PET-OMat-S (machine-learned potential) gives Cu substituting for Pd in delta-Pd2Al3 in P-3m1 (1 in 18) a substitution energy of 1.4 eV.
PET-OMat-S (machine-learned potential) gives Pb substituting for As (next to 2 Si) in Ba3Si2As4 in C2/c (1 in 16) a substitution energy of 1.9 eV.
SG4 predicts that As substituting for Sb in Ti6CSb in R-3 (1 in 4) (remark: doubtful: it includes the strain energy of another functional's geometry) has a substitution energy of -0.2 eV.
PET-OMat-S (machine-learned potential) predicts that substitutional Ga on the Ge site (site 1 of 2) in Hf<sub>3</sub>Ge<sub>3</sub>N<sub>8</sub> in #5 (sublattice concentration 1/6) has a substitution energy of -0.1 eV.